Calculated properties

Within r2SCAN meta-GGA, Sr₂Ag₂PBi [#156] is found to have a reflectance at 589 nm of 43.65 %, a refractive index at 589 nm of 4.574, an extinction coefficient at 589 nm of 1.183, a refractive index at 193 nm of 1.516 and an extinction coefficient at 193 nm of 1.594.